First-principles data

When an extra S atom in amorphous Ta36Si14N50 (in one cell, at the most stable site, with nearby atoms Ta 2.42, Ta 2.44, Ta 2.47, Ta 2.51, N 2.72, N 2.75, Si 2.76 Å away) is calculated with r2SCAN (remark: a most stable site has a host atom moved to another place, and a lower one may have been missed; a learned potential made the glass), the lowest of the three S vibrational frequencies with host atoms fixed is 311 cm^-1, the frequency of the second-lowest of the three sulfur vibrational modes with the host held fixed is 365 cm^-1 and the frequency of the highest of three localized S vibrations with the host held fixed is 454 cm^-1.